monoclinic EuLiP4O12 (space group C2/c)
functional: DFT (r2SCAN)
bulk modulus: 57 GPa

orthorhombic CaMn2O10P2 (space group Fddd)
functional: r2SCAN+U
bulk modulus: 142 GPa

tetragonal AlZnRh2 (space group P4/mmm)
functional: DFT (r2SCAN)
bulk modulus: 207 GPa

triclinic C7H13ClN2O (space group P-1)
functional: r2SCAN+rVV10
bulk modulus: 14 GPa

orthorhombic InCu3Y4 (space group Pmm2)
functional: DFT (r2SCAN)
bulk modulus: 68 GPa

monoclinic ZnMgAgF6 (space group C2/c)
functional: DFT (r2SCAN)
bulk modulus: 74 GPa

tetragonal Al2Pt9W (space group P4/mmm)
functional: DFT (r2SCAN)
bulk modulus: 255 GPa

hexagonal Al6ZrSc2 (space group P6/mmm)
functional: DFT (r2SCAN)
bulk modulus: 98 GPa